Y2Sc2AlN5 (R3m) by DFT (LDA) (remark: doubtful: it includes the strain energy of another functional's geometry) => formation energy -2.03 eV atom⁻¹
ZrVZn (Imma) by DFT-PBE => formation energy -0.10 eV atom⁻¹